First-principles data

Crystal & Space group & Case & Method & Remark & Result \\
\hline
trigonal Ga$_3$AsSb$_2$ & P3m1, trigonal & - & r2SCAN+D3(BJ)-ATM & - & formation enthalpy -0.24 eV atom⁻¹ \\
trigonal CdZnSSe & P3m1, trigonal & -1.5% biaxial strain in the (11-20) plane & LDA & - & conduction-band effective mass 0.10 m_e \\
Ru2Co2NiSi10 & R3m & +1% biaxial strain in the (0001) plane & r²SCAN & - & DOS near E$_F$ (about ±0.4 eV) 0.328 states/eV per atom; strain energy per atom 2.679 meV/atom; average in-plane stress (tensile positive) 3.164 GPa \\
CaSrSn2O6 & P4/mmm & at 6 GPa & GGA-PBE & - & theoretical direct band gap 3.056 eV \\
tetragonal CoPtNi$_2$Al$_4$ & I4/mmm, tetragonal & -0.5% biaxial strain in the (001) plane & GGA-PBE & - & volume per atom 12.7 Å³ per atom \\
monoclinic YLuTa$_2$O$_8$ & P2, monoclinic & - & GGA-PBEsol & without LO-TO splitting & highest optical phonon frequency at Γ 807 cm-1 \\
orthorhombic VGeSi & Fdd2, orthorhombic & +1.5% uniaxial strain along [100] & r²SCAN & - & DOS near E$_F$ (about ±0.2 eV) 0.561 states/eV per atom; strain energy per atom 2.798 meV/atom; uniaxial stress (+ tensile, − compressive) 4.365 GPa \\
orthorhombic Ta$_3$VSe$_{10}$ & Amm2, orthorhombic & at 1 GPa & PET-OMat-S+D3(BJ) (machine-learned potential) & - & volume per atom 30.2 Å³ per atom \\